Simulation summary

HSE06 run on near-interfacial arsenic vacancy in the HfO2/GaAs(110) system, GaAs side of interface 1 (upper (110) face, against HfO2), 0.9 Å deep, coordinated by 3 Ga + 1 Hf (remark: one site in one model; the defect moves or rebonds away from this site; this method missed its lab check) finished: isotropic hyperfine coupling constant A_iso of the 75As nucleus with the most spin density, charge state -2 = 146.2 MHz
HSE06 run on an As dangling bond (backed by two Ga and one In) with added OH near the interface of Al2O3 on In0.5Ga0.5As(110), 0.6 Å into the In0.5Ga0.5As from interface 1, the upper (110) face of In0.5Ga0.5As against Al2O3 (remark: one site in one model; the passivant doesn't stay bonded at the defect; the defect moves or rebonds away from this site; its depth differs with its charge; this method missed its lab check) finished: isotropic hyperfine coupling constant A_iso of the 75As nucleus with the most spin density, charge state -1 = 0.6 MHz